Sb4Ta2O11 (P-1, #2) was studied in HSE06, where its calculated smallest direct gap equals 3.772 eV.

Within PET-OMat-S (machine-learned potential), GaFeZr4 (P4/mcc, #124) is found to have a softest optical mode frequency at q = 0 (negative if unstable) of 97.01 1/cm.

Ir8Te5S7 (P1) was studied in M11-L, where its onset of the high-absorption region (α ≥ 10/μm) equals 1.679 eV, its R(589 nm) equals 41.13 %, its refractive index at 589 nm equals 4.361, its optical constant k at λ = 589 nm equals 0.944, its refractive index at 193 nm equals 2.078 and its optical constant k at λ = 193 nm equals 1.827.

Within SevenNet-l3i5 (machine-learned potential), Ni8Co4Fe (C2/m, #12) (at 4 GPa) is found to have a volume per atom of 10.6 A^3/atom.

IrGe4 (P3121) was studied in PBEsol, where its electronic density of states near the Fermi level (within about 0.4 eV) equals 0.248 states/eV per atom.

Within MACE-MPA-0 (machine-learned potential), BiMgTlI6 (P312, #149) is found to have a volume per atom of 46.4 A^3/atom.

CuHfF6 (R-3) was studied in PBEsol, where its calculated density equals 4.846 g/cm³, its mean NN distance equals 1.988 Å, its a-axis length equals 5.533 Å, its c-axis length equals 13.80 Å and its average distance from the Cu site to its 6 nearest neighbors equals 2.000 Å.

Within r2SCAN, wolframite TaInO4 (+0.75% shear strain between [100] and [010]) is found to have a ΔE vs. the undeformed cell of 0.165 meV atom⁻¹ and a τ of 0.568 GPa.